First-principles data

HgPb₄S₃Se₂ in I4/mmm, No. 139; LAK; electron effective mass m* 0.28 m_0
Au₂N₂C₂SO in Pm, No. 6, with the lattice vectors of Ag₂N₂C₂SO; TASK; electron effective mass m* 0.75 m_0
Al2Se3 in Pna21, +1.6% uniaxial strain along [100]; PBEsol; electron effective mass m* 0.13 m_0
zincblende MgSe, shear strain of +3.38% between the [001] and [110] directions; HSE06; electron effective mass m* 0.20 m_0
C₂₂H₈S₆ in P1̄, No. 2, under an applied pressure of 1 GPa; rVV10 (remark: doubtful: two programs disagree under rVV10); electron effective mass m* 7.52 m_0
Mg₃HgS₄ in Pmm2, No. 25; r2SCAN; electron effective mass m* 0.28 m_0
LuSbO₃ in R3m, No. 160; HSE06; electron effective mass m* 0.63 m_0
Ba2CdGe2O7 in P-421m, on the lattice of Ba2CuGe2O7; PBEsol; electron effective mass m* 0.38 m_0
Ge2Sb4SeTe7 in Pm; LDA (remark: doubtful: the gap is so narrow that the bands may be inverted); electron effective mass m* 0.10 m_0
CO₂ phase III, under an applied pressure of 2 GPa; HSE06+D3; electron effective mass m* 0.71 m_0
Ga₄Al₃SbAs₆ in R3m, No. 160; r2SCAN (remark: doubtful: the gap is so narrow that the bands may be inverted); electron effective mass m* 0.06 m_0
ZnSnO3 in R32; PBEsol; electron effective mass m* 0.19 m_0
H₃GaNF₃ in Aem2, No. 39, under biaxial strain of +1.5% in the (010) plane; GLLB-SC; electron effective mass m* 0.61 m_0
BeCu2GeS4 in Aem2; PBEsol; electron effective mass m* 0.27 m_0
BaNiO2 in Cmcm, +0.8% biaxial strain in the (100) plane; r2SCAN (remark: doubtful); electron effective mass m* 1.51 m_0
RbAuS₂ in Cmcm, No. 63; LDA; electron effective mass m* 0.57 m_0
C₁₀H₁₀Au₂Cl₂N₂O₂ in P1̄, No. 2; LDA (remark: doubtful); electron effective mass m* 3.29 m_0
YGaCl₆ in Fm3̄m, No. 225; PBEsol; electron effective mass m* 0.45 m_0
Na2ZnSnTe4 in I-4; HSE06; electron effective mass m* 0.27 m_0
LiH₂I in P2₁/m, No. 11; LDA; electron effective mass m* 0.51 m_0
CsRb₂CdF₅ in Immm, No. 71, under biaxial strain of -1.5% in the (100) plane; GLLB-SC; electron effective mass m* 0.69 m_0
orthorhombic tridymite (SiO₂) in C222₁, No. 20; r2SCAN; electron effective mass m* 0.55 m_0 [experimental value: SiO2 (amorphous): electron mass = 0.5 m_e (film, tunnelling effective mass, thermally grown thin oxide, Fowler-Nordheim tunnelling)]
SnGe3O8 in C2/m, +2% uniaxial strain along [100], other dimensions held; GLLB-SC; electron effective mass m* 0.26 m_0
SnClF₃ in Cmcm, No. 63, under an applied pressure of 3 GPa; rVV10; electron effective mass m* 0.41 m_0